Simulation summary

Al8P5BiAs2 (Pm) by vdW-DF2 (remark: doubtful: it includes the strain energy of another functional's geometry) => energy relative to the composition-weighted average of Al8P5As3 and Al8P5Bi3 in their Pm forms 11.90 meV/atom